Simulation summary

Formula	Symmetry	Case	Method	Remark	Result
CsSrH2F	P4/mmm	-	DFT (r2SCAN)	without LO-TO splitting	highest zone-center phonon 1049 cm⁻¹
Y3Si (yttrium silicide)	#221	-	DFT (PBEsol)	-	calculated band gap 0.00 eV
Sn3Ge4C	P3m1	-	DFT (PBEsol)	-	volume 23.8 Å³ per atom
Mg-Sc-Au compound MgScAu2	#194	-	HSE12	doubtful: it includes the strain energy of another functional's geometry	energy relative to the Fm-3m structure 29.79 meV/atom
CaZnMg2O4 (calcium zinc magnesium oxide)	#25	-	DFT (r2SCAN)	-	mean electronic relative permittivity 3.663; long-wavelength refractive index (mean over directions) 1.914
Ni-In compound NiIn	#191	lattice fixed to that of CuIn	HSEsol	-	magnetic moment 0.02 μB per atom
tetragonal diplatinum silicide	-	-	hybrid DFT (HSE06)	-	density of states within about 0.2 eV of the Fermi level 0.206 states/eV per atom; mean Fermi velocity 12.59 10⁵ m/s
Mg-Ta-Pt compound MgTaPt2	#123	-	DFT (r2SCAN)	-	phonon-limited resistivity at 300 K 9.6 μΩ cm
Mg2BeHgZn2Te6	#5	-	DFT (PBEsol)	-	volume 29.5 Å³ per atom
CdMnP (cadmium manganese phosphide)	#129	-	DFT (PBEsol)	-	transverse speed of sound in a polycrystal 2.800 km/s; elastic Debye temperature 380.7 K
YAlAs2	P3m1	-	rSCAN	-	electron effective mass 0.14 electron masses
InGaAlP3 (indium gallium aluminum phosphide)	#8	-	DSH	-	calculated band gap 2.36 eV